According to MACE-MPA-0 (machine-learned potential), RbAu3PI in P3m1 (+1.5% shear strain between [11-20] and [0001]) has a strain energy Es of 0.066 meV/atom and a τ of 0.040 GPa.
According to GFN1-xTB (tight binding), Co2PtNiSi4 (cobalt platinum nickel silicide) in Pm, monoclinic (remark: doubtful: it relaxed to a cell whose proportions differ from the given one's by over 8%; without LO-TO splitting) has a maximum zone-center phonon frequency (no LO-TO splitting) of 400 cm⁻¹.